Simulation summary

Ir1 La1 O1 Si1 [P4/nmm] by PBEsol → lowest optical phonon at the zone centre (negative if imaginary) 98.30 cm⁻¹
L21 ZrAu2In by PBEsol → lowest optical phonon at the zone centre (negative if imaginary) 85.20 cm⁻¹, electron-phonon coupling constant λ 0.525, electrons' mean free path at 300 K 5.806 nm
Pd2CuSn4 [R-3m], +5.4% shear strain between [0001] and [1-100] by PBEsol → lowest optical phonon at the zone centre (negative if imaginary) 49.94 cm⁻¹
C1 Ga1 W2 [P63/mmc], at 6 GPa by MACE-MPA-0 (machine-learned potential) → lowest optical phonon at the zone centre (negative if imaginary) 58.26 cm⁻¹
Ag1 Ba1 La1 S3 [Cmcm], +3% uniaxial strain along [001], other dimensions held by HSE06 → lowest optical phonon at the zone centre (negative if imaginary) 44.56 cm⁻¹
Al4 Pt1 [R-3m], on the lattice of NiAl4 by HSE06 → lowest optical phonon at the zone centre (negative if imaginary) 98.40 cm⁻¹
Ga2 S4 Sb1 [I4/m], +2.4% biaxial strain in the (001) plane, other dimensions held by PBEsol → lowest optical phonon at the zone centre (negative if imaginary) -36.87 cm⁻¹
Bi1 Ca2 O6 Sb1 [C2/m] by Hartree-Fock+SOC → lowest optical phonon at the zone centre (negative if imaginary) 59.99 cm⁻¹
ceria (CeO2), +1.5% biaxial strain in the (111) plane by r²SCAN → lowest optical phonon at the zone centre (negative if imaginary) 255.8 cm⁻¹, mean lattice thermal conductivity at 300 K 12.16 W/(m K), lattice thermal conductivity across the c axis at 300 K 11.64 W/(m K), lattice thermal conductivity along the c axis at 300 K 13.21 W/(m K), mean lattice thermal conductivity at 300 K with a single isotope of each element 12.18 W/(m K) [measured: unstrained CeO2 (Fm-3m): thermal conductivity = 11.5 W/(m K) (ceramic, 310.9 K, bulk density 6.20 g/cm3), thermal conductivity = 11.5 W/(m K) (ceramic, 311 K, bulk density 6.20 g/cm3, not fully dense)]
Cu2 Ga1 S4 Sc1 [I-4] by PBEsol → lowest optical phonon at the zone centre (negative if imaginary) 71.77 cm⁻¹, mean electronic relative permittivity 8.766, long-wavelength refractive index (mean over directions) 2.961
Ba2 O6 Pb1 Pt2 Sr1 [Cm], -1.6% biaxial strain in the (010) plane by r²SCAN → lowest optical phonon at the zone centre (negative if imaginary) 30.50 cm⁻¹
Mo1 S4 Se2 V2 [P-3m1] by r²SCAN+rVV10 (remark: doubtful) → lowest optical phonon at the zone centre (negative if imaginary) 27.34 cm⁻¹